compound & space group & system & theory & remark & result \\
\hline
AlTaNi$_2$ & No. 123 & - & HSE06 & - & density of states within about 0.2 eV of the Fermi level 0.482 states/eV per atom; mean Fermi velocity 5.936 10⁵ m/s; shear modulus (Hill average) 76.14 GPa; Young's modulus (Hill average) 202.4 GPa; elastic constant C11 246.3 GPa; elastic constant C12 187.9 GPa \\
VSnS$_2$Se$_2$ & No. 6 & (100) biaxial strain, ε$_∥$ = +4.5%, ε$_⊥$ = 0 & LDA & - & density of states within about 0.2 eV of the Fermi level 0.552 states/eV per atom; spin polarisation near the Fermi level 7.87 %; largest spin moment on one atom 0.429 μB \\
Ge$_7$C & No. 215 & (111) biaxial strain, ε$_∥$ = +1.6%, ε$_⊥$ = 0 & TPSS & - & density of states within about 0.2 eV of the Fermi level 0.090 states/eV per atom \\
MgCdNi$_4$Ga$_2$ & No. 65 & fixed MgCdPt$_4$Ga$_2$ cell & r²SCAN & - & density of states within about 0.2 eV of the Fermi level 0.538 states/eV per atom \\
Sb$_3$Te$_2$S$_2$ & No. 12 & - & LDA & - & density of states within about 0.2 eV of the Fermi level 0.426 states/eV per atom \\
PtCo2 & Fd-3m & spins up-up-down-down & LDA & - & density of states within about 0.2 eV of the Fermi level 2.253 states/eV per atom; largest spin moment on one atom 1.182 μB; energy relative to the parallel start 227.3 meV per Co atom \\
NiNa$_2$CuO$_4$ & No. 10 & - & vdW-DF & - & density of states within about 0.2 eV of the Fermi level 0.430 states/eV per atom; spin polarisation near the Fermi level -8.22 %; largest spin moment on one atom 0.773 μB \\
TiAgAl3 & P3m1 & at 5 GPa & OFR2 & - & density of states within about 0.2 eV of the Fermi level 0.590 states/eV per atom \\
Cd$_5$Sn$_3$ & No. 123 & fixed In$_5$Sn$_3$ cell & optB88-vdW & doubtful & density of states within about 0.2 eV of the Fermi level 0.487 states/eV per atom \\
Pd7Sn & Fm-3m & - & GGA-PBEsol & - & density of states within about 0.2 eV of the Fermi level 1.190 states/eV per atom \\
1T-niobium(IV) selenide & - & +4.5% [0001]/[11$\bar{2}$0] shear strain & GFN1-xTB (tight binding) & - & density of states within about 0.2 eV of the Fermi level 1.204 states/eV per atom; mean Fermi velocity 2.044 10⁵ m/s; energy relative to the unstrained cell 4.488 meV/atom; shear stress 1.825 GPa \\
W$_2$CoAg & No. 25 & - & optB88-vdW & - & density of states within about 0.2 eV of the Fermi level 0.821 states/eV per atom; mean Fermi velocity 3.297 10⁵ m/s \\
tantalum(IV) selenide & No. 42 & - & HSE06+D3(BJ) & - & density of states within about 0.2 eV of the Fermi level 0.622 states/eV per atom; mean Fermi velocity 3.470 10⁵ m/s \\
hcp hafnium metal & No. 194 & - & LAK & - & density of states within about 0.2 eV of the Fermi level 0.580 states/eV per atom; mean Fermi velocity 5.144 10⁵ m/s \\
HfRh2P2 & P-3m1 & - & r2SCAN+rVV10 & - & density of states within about 0.2 eV of the Fermi level 0.437 states/eV per atom \\
ScBi$_2$S$_4$ & No. 166 & fixed ScBi$_2$Se$_4$ cell & r2SCAN+rVV10 & doubtful: a control may not isolate what it is meant to, or may not be quite as described & density of states within about 0.2 eV of the Fermi level 0.709 states/eV per atom \\
Al4NAs3 & Amm2 & at 8 GPa & TPSS & - & density of states within about 0.2 eV of the Fermi level 0.112 states/eV per atom \\
HfRu$_3$C & No. 221 & - & LAK & - & density of states within about 0.2 eV of the Fermi level 0.260 states/eV per atom \\
Co$_4$Sn & No. 166 & - & TM & - & density of states within about 0.2 eV of the Fermi level 1.298 states/eV per atom; spin polarisation near the Fermi level -71.77 %; largest spin moment on one atom 1.901 μB \\
rock-salt YSe & Fm-3m & - & BLYP & - & density of states within about 0.2 eV of the Fermi level 0.569 states/eV per atom; mean Fermi velocity 7.545 10⁵ m/s; shear modulus (Hill average) 26.84 GPa; Young's modulus (Hill average) 71.38 GPa; elastic constant C11 162.1 GPa; elastic constant C12 23.58 GPa \\
MgLaAgSi$_2$ & No. 119 & - & HSE06 & - & density of states within about 0.2 eV of the Fermi level 0.333 states/eV per atom \\
Ta7Ni & Pm-3 & - & HSE06 & - & density of states within about 0.2 eV of the Fermi level 0.780 states/eV per atom \\
BaNbS3 & Pm-3m & - & GGA-PBEsol & - & density of states within about 0.2 eV of the Fermi level 0.279 states/eV per atom \\
Hf$_5$MoIr$_4$ & No. 123 & - & vdW-DF-cx & - & density of states within about 0.2 eV of the Fermi level 0.613 states/eV per atom \\